Calculated properties

| formula | system | functional | remark | ZPE correction to E_ads (before reaction) [eV] |
|---|---|---|---|---|
| α-cristobalite SiO2(101) with 4.9 single silanols per nm² | reaction O-Al(iBu)2* + NH3 → O-Al(iBu)(NH2)* + isobutane (co-reactant's ligand exchange; following O-H* + Al(iBu)3 → O-Al(iBu)2* + isobutane; the grafted Al is bonded to one O and one OH of the surface), 1.63 nm² cell | r2SCAN+rVV10 | includes a rearrangement of the surface | 0.12 |